r2SCAN-D4//ωB97X-D3(BJ) gives the gas-phase protolysis RuCl4 + HI → RuCl3I + HCl (remark: the same calculation in ωB97M-V missed its lab check on transition metals' reaction enthalpies; a ground state's spin is unsure) a ΔH of reaction at 298 K of -37.8 kJ mol⁻¹.

PBE0-D3(BJ)//ωB97X-D3(BJ) gives the gas-phase reaction Sn(CH3)3(OH) + H2O → Sn(CH3)2(OH)2 + CH4 a ΔH of reaction at 298 K of -52.0 kJ mol⁻¹.

PBE0-D3(BJ)//ωB97X-D3(BJ) gives the gas-phase protolysis Rh(EtCp)(chd) + HI → Rh(chd)I + EtCpH (EtCpH: 1-ethylcyclopentadiene, chd: 1,3-cyclohexadiene) (remark: the same calculation in ωB97M-V missed its lab check on transition metals' reaction enthalpies) a ΔH of reaction at 298 K of 54.1 kJ mol⁻¹.

ωB97M-V//ωB97X-D3(BJ) gives the gas-phase protolysis YCl3 + N2H4 → Y(NH2NH)Cl2 + HCl (remark: this method missed its lab check on transition metals' reaction enthalpies) a ΔH of reaction at 298 K of 44.8 kJ mol⁻¹, a ΔrG(100 °C, 1 bar) of 49.2 kJ mol⁻¹, a ΔrG(200 °C, 1 bar) of 50.2 kJ mol⁻¹, a ΔrG(300 °C, 1 bar) of 51.0 kJ mol⁻¹ and a ΔrG(400 °C, 1 bar) of 51.6 kJ mol⁻¹.

CCSD(T)//ωB97X-D3(BJ) gives the gas-phase insertion pathway from RhH(CO)4 + SiHCl to Rh(SiH2Cl)(CO)4 (remark: the same calculation in ωB97M-V missed its lab check on transition metals' reaction enthalpies) a ΔH of reaction at 298 K of -238.6 kJ mol⁻¹.

r2SCAN-D4//ωB97X-D3(BJ) predicts that the gas-phase protolysis BBr3 + CH3SH → BBr2SCH3 + HBr has a ΔH of reaction at 298 K of -22.9 kJ mol⁻¹.

CCSD(T)//ωB97X-D3(BJ) predicts that the gas-phase ligand exchange HfHF3 + AlH3 → HfH2F2 + AlH2F (remark: not checked against measurements) has a ΔH of reaction at 298 K of 41.7 kJ mol⁻¹.

ωB97M-V//ωB97X-D3(BJ) gives the gas-phase abstraction Sc(Me-amd)Cp2 + CH3 → Sc(CH3NC(CH2)NCH3)Cp2 + CH4 (Me-amd: N,N'-dimethylacetamidinate) (remark: this method missed its lab check on transition metals' reaction enthalpies) a ΔH of reaction at 298 K of -34.0 kJ mol⁻¹, a ΔrG(100 °C, 1 bar) of -27.5 kJ mol⁻¹, a ΔrG(200 °C, 1 bar) of -26.0 kJ mol⁻¹, a ΔrG(300 °C, 1 bar) of -24.6 kJ mol⁻¹ and a ΔrG(400 °C, 1 bar) of -23.1 kJ mol⁻¹.

PW6B95-D3(BJ)//ωB97X-D3(BJ) predicts that the gas-phase protolysis InHCl2 + H2 → InH2Cl + HCl has a ΔH of reaction at 298 K of 98.4 kJ mol⁻¹.

CCSD(T)//ωB97X-D3(BJ) gives the gas-phase oxidative addition IrCp + NH3 → IrH(NH2)Cp (remark: the same calculation in ωB97M-V missed its lab check on transition metals' reaction enthalpies; strong spin-orbit coupling is left out) a ΔH of reaction at 298 K of -317.2 kJ mol⁻¹.

ωB97M-V//ωB97X-D3(BJ) gives the gas-phase ligand exchange Cu(hfac)(cod) + BH3 → CuH(cod) + BH2OC(CF3)(CHC(CF3)(O)) (cod: 1,5-cyclooctadiene, hfac: hexafluoroacetylacetonate) (remark: not checked against measurements) a ΔH of reaction at 298 K of 29.1 kJ mol⁻¹, a ΔrG(100 °C, 1 bar) of 13.5 kJ mol⁻¹, a ΔrG(200 °C, 1 bar) of 8.4 kJ mol⁻¹, a ΔrG(300 °C, 1 bar) of 3.2 kJ mol⁻¹ and a ΔrG(400 °C, 1 bar) of -2.1 kJ mol⁻¹.

PBE0-D3(BJ)//ωB97X-D3(BJ) predicts that the gas-phase ligand exchange RhHF5 + AlH3 → RhH2F4 + AlH2F (remark: not checked against measurements; a species has a lower, rearranged form; a species is a high-lying quartet, not what would really form) has a ΔH of reaction at 298 K of -247.1 kJ mol⁻¹.

PW6B95-D3(BJ)//ωB97X-D3(BJ) predicts that the gas-phase reaction SiHCl2N(CH3)2 + HCl → SiCl3N(CH3)2 + H2 has a ΔH of reaction at 298 K of -82.2 kJ mol⁻¹.

PW6B95-D3(BJ)//ωB97X-D3(BJ) predicts that the gas-phase oxidative addition NbCp(CO)3 + CH3CH2I → Nb(C2H5)CpI(CO)3 (remark: the same calculation in ωB97M-V missed its lab check on transition metals' reaction enthalpies) has a ΔH of reaction at 298 K of -158.6 kJ mol⁻¹.

ωB97M-V//ωB97X-D3(BJ) gives the gas-phase reaction PtF6 + HI → PtF5I + HF (remark: this method missed its lab check on transition metals' reaction enthalpies; strong spin-orbit coupling is left out) a ΔH of reaction at 298 K of -217.6 kJ mol⁻¹, a ΔrG(100 °C, 1 bar) of -224.3 kJ mol⁻¹, a ΔrG(200 °C, 1 bar) of -225.7 kJ mol⁻¹, a ΔrG(300 °C, 1 bar) of -227.2 kJ mol⁻¹ and a ΔrG(400 °C, 1 bar) of -228.6 kJ mol⁻¹.

CCSD(T)//ωB97X-D3(BJ) predicts that the gas-phase protolysis Mo(CH3O)F5 + CH3OH → Mo(CH3O)2F4 + HF (remark: the same calculation in ωB97M-V missed its lab check on transition metals' reaction enthalpies) has a ΔH of reaction at 298 K of -37.7 kJ mol⁻¹.

r2SCAN-D4//ωB97X-D3(BJ) predicts that the gas-phase protolysis Ga(C2H5)I2 + HI → GaI3 + C2H6 has a ΔH of reaction at 298 K of -123.2 kJ mol⁻¹.

PW6B95-D3(BJ)//ωB97X-D3(BJ) predicts that the gas-phase ligand exchange Co(acac)2 + AlH(CH3)2 → CoH(acac) + Al(acac)(CH3)2 (acac: acetylacetonate) (remark: not checked against measurements) has a ΔH of reaction at 298 K of -69.1 kJ mol⁻¹.

r2SCAN-D4//ωB97X-D3(BJ) gives the reaction SiH2(N(CH3)2)(OCH3)(g) + CH3OH(g) → SiH(N(CH3)2)(OCH3)2(g) + H2(g) a ΔH of reaction at 298 K of -115.3 kJ mol⁻¹.

PW6B95-D3(BJ)//ωB97X-D3(BJ) predicts that the gas-phase ligand exchange SiH(N(CH3)2)3 + Al(CH3)3 → SiH(CH3)(N(CH3)2)2 + Al(N(CH3)2)(CH3)2 (remark: not checked against measurements) has a ΔH of reaction at 298 K of -29.6 kJ mol⁻¹.

r2SCAN-D4//ωB97X-D3(BJ) predicts that the gas-phase reaction In(CH3)I2 + HI → InI3 + CH4 has a ΔH of reaction at 298 K of -144.3 kJ mol⁻¹.

ωB97M-V//ωB97X-D3(BJ) predicts that the vapor-phase ligand metathesis of Ta(CH3)2Cl3 with Al(CH3)3 giving Ta(CH3)3Cl2 and Al(CH3)2Cl (remark: not checked against measurements) has a ΔH of reaction at 298 K of -20.6 kJ mol⁻¹, a ΔrG(100 °C, 1 bar) of -21.4 kJ mol⁻¹, a ΔrG(200 °C, 1 bar) of -21.5 kJ mol⁻¹, a ΔrG(300 °C, 1 bar) of -21.6 kJ mol⁻¹ and a ΔrG(400 °C, 1 bar) of -21.6 kJ mol⁻¹.

ωB97M-V//ωB97X-D3(BJ) predicts that the gas-phase protolysis Pt(CH3)2(CO)2 + HCOOH → Pt(HCOO)(CH3)(CO)2 + CH4 (remark: this method missed its lab check on transition metals' reaction enthalpies) has a ΔH of reaction at 298 K of -62.0 kJ mol⁻¹, a ΔrG(100 °C, 1 bar) of -47.4 kJ mol⁻¹, a ΔrG(200 °C, 1 bar) of -43.5 kJ mol⁻¹, a ΔrG(300 °C, 1 bar) of -39.7 kJ mol⁻¹ and a ΔrG(400 °C, 1 bar) of -35.8 kJ mol⁻¹.

ωB97M-V//ωB97X-D3(BJ) predicts that the gas-phase reaction Rh(hfac)(CO) + Si2H6 → Rh(SiH3)2(hfac)(CO) (hfac: hexafluoroacetylacetonate) (remark: this method missed its lab check on transition metals' reaction enthalpies; the bond is only partly broken in the product) has a ΔH of reaction at 298 K of -202.3 kJ mol⁻¹, a ΔrG(100 °C, 1 bar) of -137.4 kJ mol⁻¹, a ΔrG(200 °C, 1 bar) of -119.3 kJ mol⁻¹, a ΔrG(300 °C, 1 bar) of -101.3 kJ mol⁻¹ and a ΔrG(400 °C, 1 bar) of -83.4 kJ mol⁻¹.

ωB97M-V//ωB97X-D3(BJ) gives the vapor-phase ligand metathesis of SnH3Cl with AlH3 giving SnH4 and AlH2Cl (remark: not checked against measurements) a ΔH of reaction at 298 K of -80.3 kJ mol⁻¹, a ΔrG(100 °C, 1 bar) of -79.7 kJ mol⁻¹, a ΔrG(200 °C, 1 bar) of -79.5 kJ mol⁻¹, a ΔrG(300 °C, 1 bar) of -79.2 kJ mol⁻¹ and a ΔrG(400 °C, 1 bar) of -79.0 kJ mol⁻¹.

r2SCAN-D4//ωB97X-D3(BJ) predicts that the protolysis reaction Al(CH3)2Cl(g) + (CH3)2NNH2(g) → Al(CH3N(CH3)NH)(CH3)Cl(g) + CH4(g) has a ΔH of reaction at 298 K of -116.0 kJ mol⁻¹.

ωB97M-V//ωB97X-D3(BJ) gives the gas-phase silylation Ir(hfac)(CO)2 + SiH4 → Ir(SiH3)(CO)2 + Hhfac (Hhfac: hexafluoroacetylacetone (enol), hfac: hexafluoroacetylacetonate) (remark: not checked against measurements) a ΔH of reaction at 298 K of 137.0 kJ mol⁻¹, a ΔrG(100 °C, 1 bar) of 112.3 kJ mol⁻¹, a ΔrG(200 °C, 1 bar) of 105.4 kJ mol⁻¹, a ΔrG(300 °C, 1 bar) of 98.5 kJ mol⁻¹ and a ΔrG(400 °C, 1 bar) of 91.6 kJ mol⁻¹.

CCSD(T)//ωB97X-D3(BJ) gives the gas-phase ligand exchange GaF3 + In(CH3)3 → Ga(CH3)F2 + In(CH3)2F (remark: not checked against measurements) a ΔH of reaction at 298 K of -57.4 kJ mol⁻¹.

ωB97M-V//ωB97X-D3(BJ) gives the gas-phase abstraction IrF6 + GeH3 → IrF5 + GeH3F (remark: this method missed its lab check on transition metals' reaction enthalpies; a ground state's spin is unsure; strong spin-orbit coupling is left out) a ΔH of reaction at 298 K of -225.2 kJ mol⁻¹, a ΔrG(100 °C, 1 bar) of -238.6 kJ mol⁻¹, a ΔrG(200 °C, 1 bar) of -241.8 kJ mol⁻¹, a ΔrG(300 °C, 1 bar) of -244.8 kJ mol⁻¹ and a ΔrG(400 °C, 1 bar) of -247.8 kJ mol⁻¹.

CCSD(T)//ωB97X-D3(BJ) gives the gas-phase ligand exchange SiBr4 + SiCl4 → SiBr3Cl + SiBrCl3 (remark: not checked against measurements) a ΔH of reaction at 298 K of 1.4 kJ mol⁻¹.

PBE0-D3(BJ)//ωB97X-D3(BJ) gives the vapor-phase ligand metathesis of SnH3Cl with BH3 giving SnH4 and BH2Cl (remark: not checked against measurements) a ΔH of reaction at 298 K of -19.1 kJ mol⁻¹.

PBE0-D3(BJ)//ωB97X-D3(BJ) predicts that the gas-phase ligand exchange SnCl2 + CH3C(O)OH → Sn(CH3C(O)O)Cl + HCl has a ΔH of reaction at 298 K of 0.3 kJ mol⁻¹.